Computed values

gas-phase dissociative ionization e⁻ + Nb(tBu)F4 → Nb(tBu)F3⁺ + F + 2 e⁻
functional: B2GP-PLYP-D3(BJ)//ωB97X-D3(BJ)
remark: not checked against measurements
thermochemical threshold Eth(0 K): 12.28 eV

reaction TiCl3(NCO)(g) + e⁻ → TiCl3(g) + NCO⁺(g) + 2e⁻
functional: CCSD(T)//ωB97X-D3(BJ)
remark: not checked against measurements; some of this molecule's thresholds have a large triples correction
thermochemical threshold Eth(0 K): 15.88 eV

the gas-phase dissociative ionization e⁻ + V(SiMe3)Cl3 → VCl3 + SiMe3⁺ + 2 e⁻
functional: r²SCAN-D4//ωB97X-D3(BJ)
remark: not checked against measurements
thermochemical threshold Eth(0 K): 8.04 eV

gas-phase dissociative ionization e⁻ + YH(OEt)2 → YH(OEt) + OEt⁺ (rearranged) + 2 e⁻
functional: CCSD(T)//ωB97X-D3(BJ)
remark: not checked against measurements
thermochemical threshold Eth(0 K): 11.35 eV

the gas-phase ion-pair formation e⁻ + CoCp(PF3) → CoCp⁺ + PF3⁻ + e⁻
functional: PBE0-D3(BJ)//ωB97X-D3(BJ)
remark: not checked against measurements
thermochemical threshold Eth(0 K): 8.74 eV

gas-phase dissociative ionization e⁻ + TiCl3(hfac) → TiCl2(hfac)⁺ + Cl + 2 e⁻, hfac: hexafluoroacetylacetonato
functional: ωB97M-V//ωB97X-D3(BJ)
remark: not checked against measurements
thermochemical threshold Eth(0 K): 10.85 eV

gas-phase dissociative ionization e⁻ + PtCl2(tmeda) → PtCl(tmeda) + Cl⁺ + 2 e⁻, tmeda: tetramethylethylenediamine
functional: B2GP-PLYP-D3(BJ)//ωB97X-D3(BJ)
remark: not checked against measurements
thermochemical threshold Eth(0 K): 16.95 eV

gas-phase ion-pair formation e⁻ + Mg(NH2)(NEt2) → Mg(NH2)⁻ + NEt2⁺ (rearranged) + e⁻
functional: CCSD(T)//ωB97X-D3(BJ)
remark: not checked against measurements
thermochemical threshold Eth(0 K): 7.17 eV

the gas-phase ion-pair formation e⁻ + Co(CF3)(CO)3 → Co(CF3)(CO)2⁻ + CO⁺ + e⁻
functional: ωB97M-V//ωB97X-D3(BJ)
remark: not checked against measurements; the double hybrid and the other functionals disagree; a ground state's spin is unsure
thermochemical threshold Eth(0 K): 13.23 eV

the gas-phase dissociative ionization e⁻ + La(NH2)(NEtMe)2 → La(NH2)(NEtMe) + NEtMe⁺ (rearranged) + 2 e⁻
functional: ωB97M-V//ωB97X-D3(BJ)
remark: not checked against measurements
thermochemical threshold Eth(0 K): 8.69 eV

gas-phase dissociative electron attachment e⁻ + InMe3(NCMe) → InMe2(NCMe) + CH3⁻, NCMe: acetonitrile
functional: CCSD(T)//ωB97X-D3(BJ)
remark: not checked against measurements
thermochemical threshold Eth(0 K): 2.78 eV

the gas-phase dissociative ionization e⁻ + MoCl5(OSiMe3) → MoCl4(OSiMe3)⁺ + Cl + 2 e⁻
functional: B2GP-PLYP-D3(BJ)//ωB97X-D3(BJ)
remark: not checked against measurements
thermochemical threshold Eth(0 K): 9.84 eV

gas-phase dissociative ionization e⁻ + WO2(OtBu)2 → WO(OtBu)2⁺ + O + 2 e⁻
functional: r²SCAN-D4//ωB97X-D3(BJ)
remark: not checked against measurements
thermochemical threshold Eth(0 K): 13.86 eV

gas-phase dissociative electron attachment e⁻ + CoFCl(tmeda) → CoF(tmeda) + Cl⁻, tmeda: tetramethylethylenediamine
functional: B2GP-PLYP-D3(BJ)//ωB97X-D3(BJ)
remark: not checked against measurements; spin-contaminated
thermochemical threshold Eth(0 K): 1.26 eV

gas-phase dissociative ionization e⁻ + Mg(NMe2)(OH) → Mg(OH) + NMe2⁺ (rearranged) + 2 e⁻
functional: CCSD(T)//ωB97X-D3(BJ)
remark: not checked against measurements
thermochemical threshold Eth(0 K): 8.67 eV

gas-phase ion-pair formation e⁻ + SiF3(NMe2) → SiF3⁻ + NMe2⁺ (rearranged) + e⁻
functional: PBE0-D3(BJ)//ωB97X-D3(BJ)
remark: not checked against measurements
thermochemical threshold Eth(0 K): 7.91 eV